Calculated properties

compound	theory	remark	nearest-neighbor P distance at the lowest-energy site [Å]	vertical adatom height in the most favourable adsorption site, referenced to the clean surface's outermost atom [Å]	Bader charge at the preferred adsorption site [e]	unsigned Hirshfeld spin moment of the adatom in its ground-state adsorption site [Bohr magnetons]
lone Nb ad-atom directly on InP(110), with no layer in between	r2SCAN+rVV10	the adatom is only metastable, as it can enter the surface; the adatom is metastable, as it's lower once it enters or rearranges the surface; it lies within the top layers, so is no ordinary adatom	2.43	-0.21	1.03	0.70